adsorbed CH₃N(CH)CH₃ on Al/Co-terminated CoAl(110)
functional: rev-vdW-DF2
remark: some starts fell apart, so it may be short-lived
q_ads (Bader): -0.75 e
ΔΦ (after minus before adsorption) at one adsorbate per 0.91 nm²: -0.90 eV
maximum harmonic vibrational wavenumber of the adsorbate: 3022 cm⁻¹

CH₃O on CH₂CHCH₂-precovered Rh(111) (3.0 CH₂CHCH₂/nm²), A = 1.01 nm²
functional: rev-vdW-DF2
q_ads (Bader): -0.46 e
ΔWF on adsorption: -0.18 eV
maximum harmonic vibrational wavenumber of the adsorbate: 2981 cm⁻¹

CH3NC(CH3)(O)NCH3 adsorbed on Ru(0001)
functional: rev-vdW-DF2
q_ads (Bader): -1.04 e
ΔΦ (after minus before adsorption) at one adsorbate per 1.02 nm²: -1.13 eV
maximum harmonic vibrational wavenumber of the adsorbate: 3053 cm⁻¹

SiHMe3 adsorbed on bare TiN(100), molecularly adsorbed at 0.86 per nm²
functional: r²SCAN+rVV10
adsorbate net charge from Bader analysis: -0.04 e
adsorbate-induced work-function shift, Δφ: -0.45 eV